With DFT (PBEsol), we obtain for TaCrCN (P3m1, No. 156) (at the lattice parameters of TaMoCN) a DOS within ~0.2 eV of EF of 0.506 states/eV per atom and a mean Fermi speed of 2.295 10⁵ m/s.

Calculations on In2ClBr (Amm2) (on the lattice of Li2ClBr) with DFT (PBE) yield a DOS within ~0.2 eV of EF of 0.194 states/eV per atom and a mean Fermi speed of 4.201 10⁵ m/s.

Calculations on LiIrIn2 (Fm-3m, No. 225) with vdW-DF-cx yield a DOS within ~0.2 eV of EF of 0.376 states/eV per atom, a mean Fermi speed of 8.770 10⁵ m/s, an isotropic shear modulus μ (Hill approximation) of 39.16 GPa, an E_VRH of 105.2 GPa, a stiffness matrix element C11 of 131.3 GPa and a stiffness matrix element C12 of 101.8 GPa.

Calculations on MnP-type CrP (Pnma, No. 62) with DFT (PBEsol) yield a DOS within ~0.2 eV of EF of 0.824 states/eV per atom.

Calculations on BaYCuCoO5 (P4mm, No. 99) (uniaxial strain ∥ [100]: +2%) with DFT (PBEsol) (remark: doubtful) yield a DOS within ~0.2 eV of EF of 0.406 states/eV per atom, a spin polarisation in the vicinity of the Fermi level of -33.07 % and an elastic strain energy of 2.855 meV atom⁻¹.

Calculations on Fe5Pt3Ni2 (P4/mmm, No. 123) with AM05 yield a DOS within ~0.2 eV of EF of 0.744 states/eV per atom, a spin polarisation in the vicinity of the Fermi level of -49.61 % and a largest atomic spin magnetic moment of 2.784 μB.

Calculations on VRuSi (F-43m, No. 216) with SCAN yield a DOS within ~0.2 eV of EF of 1.380 states/eV per atom and a mean Fermi speed of 2.471 10⁵ m/s.

Calculations on LaRu3Si2 (P6/mmm, No. 191) (uniaxial strain ∥ [0001]: +1.5%) with DFT (PBEsol) yield a DOS within ~0.2 eV of EF of 0.921 states/eV per atom.